Calculated properties

Task: estimate the HSE06 result for NbRu3 [P63/mmc, #194].
Answer: lowest zone-center optical phonon frequency (negative if imaginary) -51.89 cm-1

Q: What does PET-OMAD-S (machine-learned potential) give for MoRu5 [P-62m, #189]?
A: The lowest zone-center optical phonon frequency (negative if imaginary) is 185.2 cm-1.

Q: What does PBEsol give for Fe2AlGe [Fm-3m, #225]?
A: The lowest zone-center optical phonon frequency (negative if imaginary) is 224.8 cm-1.

Task: estimate the r2SCAN result for BeCu2SnSeS3 [P1, #1] (at 5 GPa).
Answer: lowest zone-center optical phonon frequency (negative if imaginary) 71.03 cm-1

Task: estimate the r2SCAN result for BeMgSi2P4 [I-4, #82].
Answer: lowest zone-center optical phonon frequency (negative if imaginary) 150.6 cm-1, lattice thermal conductivity at 300 K, averaged over x, y and z 36.32 W m⁻¹ K⁻¹, 300 K lattice thermal conductivity (LTC) transverse to the c axis 36.16 W m⁻¹ K⁻¹, c-axis phonon thermal conductivity κph at T = 300 K 36.63 W m⁻¹ K⁻¹ and average lattice thermal conductivity of the isotopically pure crystal at 300 K 37.36 W m⁻¹ K⁻¹

Task: estimate the r2SCAN result for W2TiSi2C5 [P3m1, #156].
Answer: lowest zone-center optical phonon frequency (negative if imaginary) 41.66 cm-1

Task: estimate the HSE06 result for NbV2Zn3 [C2/m, #12].
Answer: lowest zone-center optical phonon frequency (negative if imaginary) 143.0 cm-1

Task: estimate the PET-OMat-S (machine-learned potential) result for Pd4Se [P-421c, #114] (-1% biaxial strain in the (001) plane).
Answer: lowest zone-center optical phonon frequency (negative if imaginary) 64.66 cm-1

Q: What does PBEsol give for Zn2PbO4 [Fd-3m] (on the lattice of Ni2PbO4)?
A: The lowest zone-center optical phonon frequency (negative if imaginary) is 95.14 cm-1.

Q: What does PBEsol give for InAl2GaAs2Sb2 [Pm] (+1.5% biaxial strain in the (010) plane, other dimensions held)?
A: The lowest zone-center optical phonon frequency (negative if imaginary) is 41.43 cm-1.

Q: What does MACE-MPA-0 (machine-learned potential) give for gupeiite (Fe3Si) (-1.2% uniaxial strain along [110])?
A: The lowest zone-center optical phonon frequency (negative if imaginary) is 191.7 cm-1.

Task: estimate the MACE-MPA-0 (machine-learned potential) result for Pd2AgZn [P4/mmm, #123].
Answer: lowest zone-center optical phonon frequency (negative if imaginary) 96.58 cm-1

Task: estimate the PBEsol+SOC result for TiGeO4 [I41/a, #88].
Answer: lowest zone-center optical phonon frequency (negative if imaginary) 120.5 cm-1

Task: estimate the MACE-MPA-0 (machine-learned potential) result for MnSn4 [Im-3m, #229].
Answer: lowest zone-center optical phonon frequency (negative if imaginary) 26.40 cm-1

Q: What does PET-OMat-S (machine-learned potential) give for Ga2Al2AsSb3 [R3m, #160]?
A: The lowest zone-center optical phonon frequency (negative if imaginary) is 37.54 cm-1.

Q: What does r2SCAN give for InGa3N4 [R3m, #160]?
A: The lowest zone-center optical phonon frequency (negative if imaginary) is 76.17 cm-1.

Q: What does r2SCAN give for Ag2ZnSnS3Se [Cm, #8]?
A: The lowest zone-center optical phonon frequency (negative if imaginary) is 39.92 cm-1.

Q: What does r2SCAN give for Ga5As3Sb2 [Imm2]?
A: The lowest zone-center optical phonon frequency (negative if imaginary) is 53.84 cm-1, the lattice thermal conductivity at 300 K, averaged over x, y and z is 19.53 W m⁻¹ K⁻¹ and the average lattice thermal conductivity of the isotopically pure crystal at 300 K is 19.89 W m⁻¹ K⁻¹.

Q: What does SevenNet-l3i5 (machine-learned potential) give for ScTiCu2 [Pmma, #51] (remark: doubtful)?
A: The lowest zone-center optical phonon frequency (negative if imaginary) is 130.4 cm-1.

Task: estimate the PBEsol result for Cu3AsSe3S [R3m, #160].
Answer: lowest zone-center optical phonon frequency (negative if imaginary) 60.37 cm-1

Task: estimate the r2SCAN result for Ca2NiPtGa [Imm2, #44] (at 1.5 GPa).
Answer: lowest zone-center optical phonon frequency (negative if imaginary) 102.9 cm-1

Task: estimate the PBEsol result for In4N2PAs [Pm, #6].
Answer: lowest zone-center optical phonon frequency (negative if imaginary) 37.08 cm-1

Task: estimate the PET-OMat-S (machine-learned potential) result for Ti2TaNbC4 [P2/m, #10].
Answer: lowest zone-center optical phonon frequency (negative if imaginary) 146.7 cm-1

Task: estimate the PBEsol result for Ta3TiCN3 [P4mm].
Answer: lowest zone-center optical phonon frequency (negative if imaginary) 82.27 cm-1

Task: estimate the optB88-vdW result for anatase HfO2 [I41/amd] (at 3 GPa).
Answer: lowest zone-center optical phonon frequency (negative if imaginary) 113.2 cm-1

Q: What does PET-OMAD-S (machine-learned potential) give for AuGeAs [P3m1, #156]?
A: The lowest zone-center optical phonon frequency (negative if imaginary) is 111.3 cm-1.

Task: estimate the PET-MAD-S 1.6 (machine-learned potential) result for Fr2RbH3 [I4/mmm].
Answer: lowest zone-center optical phonon frequency (negative if imaginary) 28.69 cm-1

Q: What does PET-OMAD-S (machine-learned potential) give for ScIr3 [Pm-3m, #221] (on the lattice of TiIr3)?
A: The lowest zone-center optical phonon frequency (negative if imaginary) is 138.9 cm-1.

Q: What does HSE06 give for Ba2AlSbO6 [Fm-3m]?
A: The lowest zone-center optical phonon frequency (negative if imaginary) is 140.2 cm-1.

Q: What does r2SCAN give for Ti3ReNi2 [P4/mmm] (+1.5% uniaxial strain along [100])?
A: The lowest zone-center optical phonon frequency (negative if imaginary) is 98.36 cm-1.

Task: estimate the PBEsol result for HfV2C2 [R-3m, #166].
Answer: lowest zone-center optical phonon frequency (negative if imaginary) 149.4 cm-1

Task: estimate the r2SCAN result for ZnAl4As4S [R3m, #160] (+2.4% biaxial strain in the (0001) plane, other dimensions held).
Answer: lowest zone-center optical phonon frequency (negative if imaginary) 54.22 cm-1, average ε∞ 7.816 and orientationally averaged refractive index in the long-wavelength limit 2.796